Computed values

PBEsol on r2SCAN+rVV10 geometries gives an unsupported 3-cation-layer (111) slab cleaved from ferroelectric o-ZrO$_2$ (Pca21) (polar c axis, 46 Å² surface cell with 4 H$_2$O adsorbed per face and 1 H⁺ moved from the P+ face to the P− face) (remark: not checked against measurements) a surface formation energy (mean of both faces, relative to the crystal and free H2O at 0 K) of -0.39 J m-2, an E$_{form}$ from bulk monoclinic P21/c and free molecular H$_2$O at 0 K of -131.7 meV per cation, a relative energy of the parent bulk polymorph, referenced to bulk monoclinic P21/c of 52.3 meV per cation and a total adsorption energy E$_{ads}$ of H$_2$O per cell, referenced to the clean film (negative = exothermic) of -9.246 eV.
HSE06 (partly with r2SCAN force constants) + T-matrix and Boltzmann transport predicts that interstitial P in 4H-SiC (P63mc) (4H polytype, charge +1, no free-carrier scattering, 1e20 defects/cm³, averaged over directions) (remark: the same calculation in r2SCAN missed its lab check on dopants that give free carriers; the defect's scattering is probably a little low; from a small supercell, whose images affect the defect strongly) has a κ$_L$ (300 K, massless defect, IFC perturbation only) of 175 W/mK.
r2SCAN+rVV10 predicts that a parallel bilayer of GaSe-type AlTe on InSe in AbbA CaaC stacking (sites lettered from the bottom, anions in capitals, strained to a common lattice) (remark: not checked against measurements) has a highest valence-band energy minus the top-side vacuum energy, at 0.19 of the way from the Γ point to the K point of -5.450 eV, a share of the VBM partial charge density in layer 1 from the bottom of 23 %, a share of the VBM partial charge density in layer 2 from the bottom of 77 %, a Γ-point CB edge position vs. top vacuum level of -4.122 eV, a contribution of layer 1 from the bottom to the conduction band minimum of 92 % and a contribution of layer 2 from the bottom to the conduction band minimum of 8 %.
r²SCAN predicts that Y-doped wurtzite Al$_{0.75}$Sc$_{0.25}$N with Y on 8.33% of cation sites ((0001) film, biaxial strain ε = -2%, one quasi-random cation arrangement in an Al$_{32}$Sc$_{12}$Y$_4$N$_{48}$ cell) (remark: the same calculation in r2SCAN+rVV10 missed its lab check) has a k$_t$^2 of 10.1 %.
r2SCAN-D4//ωB97X-D3(BJ) predicts that the gas-phase dissociative electron attachment e⁻ + C2H → CH⁻ + C (parent molecule: ethynyl radical) (remark: not checked against measurements) has a reaction threshold energy from thermochemistry at 0 K of 6.25 eV.
PBEsol on HSE06 geometries predicts that niobium replacing silicon in alpha-quartz SiO$_2$ (P3$_2$21, no. 154) (charge -1, spin 1, about C2 symmetry, nucleus: Si with 4 O at 1.58 to 1.63 Å, 3.2 Å from the atom with the most spin, mean of 2 alike) has a N↑ − N↓ in the atom's Voronoi cell of 0.010 electrons.
r2SCAN+rVV10 on rev-vdW-DF2 geometries predicts that an ordered monolayer of the alkyne C10H18 (R-C≡CH → RCC* + ½ H2, R = octyl) on bare Cu(111) surface (3.64 molecules/nm², 1 per cell) (remark: not checked against measurements) has an average reaction energy per adsorbate (uncoated surface and gas as reference, negative = favourable) of -1.60 eV and a WF of the uncoated surface of 4.95 eV.
scalar-relativistic ωB97M-V predicts that an isolated pair of neutral Ru and Sn atoms (lowest electronic state found, relative to the separate atoms) (remark: not checked against measurements) has an interaction energy ΔE$_{int}$ at 0.35 Å of 8562.7 eV, an interaction energy ΔE$_{int}$ at 0.4 Å of 5884.1 eV, an interaction energy ΔE$_{int}$ at 0.45 Å of 4229.9 eV, an interaction energy ΔE$_{int}$ at 0.5 Å of 3140.9 eV, an interaction energy ΔE$_{int}$ at 0.6 Å of 1797.7 eV and an interaction energy ΔE$_{int}$ at 0.7 Å of 1029.0 eV.